Calculated properties

Compound & Symmetry & Case & Functional & Result \\
\hline
Co4 Cu1 (101̄1) & R3̄m & 4.2 Å slab & PBEsol+DMFT & maximum long-time d-shell magnetic moment in the paramagnetic phase 1.366 μ_B; maximum equal-time d-shell moment 1.772 μ_B; quasiparticle mass enhancement 1/Z 3.358 \\
Al5 Co1 Cr1 & P4/mmm & point defect Cr_Co×, 28 atoms per supercell & PBEsol+DMFT & maximum long-time d-shell magnetic moment in the paramagnetic phase 2.968 μ_B; maximum equal-time d-shell moment 3.336 μ_B \\
Co1 Cu1 Ni2 (112̄0) & R3̄m & 3.7 Å slab & PBEsol+DMFT & maximum long-time d-shell magnetic moment in the paramagnetic phase 1.566 μ_B; maximum equal-time d-shell moment 1.860 μ_B; quasiparticle mass enhancement 1/Z 3.859 \\
Ag1 Be1 O4 V1 & I4̄ & - & PBEsol+DMFT & maximum long-time d-shell magnetic moment in the paramagnetic phase 0.000 μ_B; maximum equal-time d-shell moment 1.473 μ_B \\
Co1 Pt1 W2 & I4/mmm & - & PBEsol+DMFT & maximum long-time d-shell magnetic moment in the paramagnetic phase 0.282 μ_B; maximum equal-time d-shell moment 1.491 μ_B; quasiparticle mass enhancement 1/Z 1.244 \\
NbMn4P2 & P42/mnm & (001) surface, 3.6 Å film & PBEsol+DMFT & maximum long-time d-shell magnetic moment in the paramagnetic phase 1.494 μ_B; maximum equal-time d-shell moment 2.483 μ_B; quasiparticle mass enhancement 1/Z 2.937 \\
Mn1 Sn1 (101̄0) & P6/mmm & 12.3 Å slab & PBEsol+DMFT & maximum long-time d-shell magnetic moment in the paramagnetic phase 3.311 μ_B; maximum equal-time d-shell moment 3.497 μ_B \\
Ge1 Ti1 V1 & I4/mmm & - & PBEsol+DMFT & maximum long-time d-shell magnetic moment in the paramagnetic phase 0.175 μ_B; maximum equal-time d-shell moment 1.851 μ_B; quasiparticle mass enhancement 1/Z 1.246 \\